Simulation summary

Calculations on intermetallic Fe3Co4Sn2 (P-3m1) with HSE06 yield a calculated band-gap energy of 0.00 eV.
Calculations on La2YAg (I4/mmm) with HSE12 yield a calculated band-gap energy of 0.00 eV.
Calculations on C12H18P2O5 (P1) (at 1.5 GPa) with HSE06+D3(BJ) yield a calculated band-gap energy of 2.03 eV.
With PBE0, we obtain for MgZrO3 (P4mm) a calculated band-gap energy of 4.44 eV.
Calculations on intermetallic VCo3 (P63/mmc) (biaxial ε_∥ = -2%, (10-10) plane) with HSE06 yield a calculated band-gap energy of 0.00 eV.
Calculations on Mg2Hg2SSe3 (P3m1) with HSE06 yield a calculated band-gap energy of 1.08 eV.
Calculations on PdNiSi (palladium nickel silicide) (P4/nmm) with r2SCAN+rVV10 yield a calculated band-gap energy of 0.00 eV.
With DD-r2SCANH, we obtain for SrSnZr2O6 (R3) (at 8 GPa) a calculated band-gap energy of 4.27 eV.
With AM05, we obtain for ordered Mo0.5W0.5O3 (P4mm) a calculated band-gap energy of 0.17 eV.
Calculations on Ba4GeBr10 (I4/m) with HSE06 yield a calculated band-gap energy of 4.06 eV.
Calculations on TiNbSe4 (titanium niobium selenide) (C2/m) with HSE06 yield a calculated band-gap energy of 0.00 eV.
Calculations on BaRhAsO6 (P-31c) with HSE06 yield a calculated band-gap energy of 1.58 eV.
Calculations on BaSrAl4S4Se4 (C222) with TASK yield a calculated band-gap energy of 5.21 eV.
Calculations on HgGaBr4 (mercury gallium bromide) (P-1) with PBE0 yield a calculated band-gap energy of 4.11 eV.
Calculations on intermetallic Cu5Sn4 (I4/mmm) with PBEsol yield a calculated band-gap energy of 0.00 eV.
Calculations on orthorhombic TaNi3 ([100] axis strained uniaxially by -2%) with PBEsol+DMFT yield a calculated band-gap energy of 0.00 eV.